DFT results

At the DFT-PBEsol level, a (112̄0)-oriented surface of ZnHgMgS₃ in P3m1, trigonal (7.9 Å thick layer) shows an ionization potential of 6.05 eV.
At the r²SCAN+rVV10 level, a (112̄0)-oriented surface of Al₂CO in P6̄m2, hexagonal (5.2 Å thick layer) shows an ionization potential of 5.02 eV.
At the SCAN level, a (111)-oriented surface of antifluorite Mg₂Ge (14.7 Å thick layer) shows an ionization potential of 3.33 eV.
At the DFT (LDA) level, a sheet of BiAsSe2Te in R3m (2 layers) (remark: doubtful) shows an ionization potential of 5.72 eV.
According to r²SCAN+rVV10, a freestanding sheet of ZrSSe in R3m, rhombohedral (1 ML) (remark: doubtful) has an ionization potential of 6.79 eV.
According to PBE+D3(BJ), a freestanding sheet of BiSbSe₃ in R3m, rhombohedral (1 ML) (remark: doubtful) has an ionization potential of 5.66 eV.
At the PBE+D3(BJ) level, a freestanding sheet of ordered AlTe₀.₅Se₀.₅ in R3m, rhombohedral (2L) (remark: doubtful) shows an ionization potential of 5.08 eV.
At the DFT-PBEsol level, a (010)-oriented film of ZnHg₂Te₃ (approx. thickness: 13 Å, orientation: {110} (parent cubic basis), substitution: Se for outermost Te) shows an ionization potential of 5.01 eV.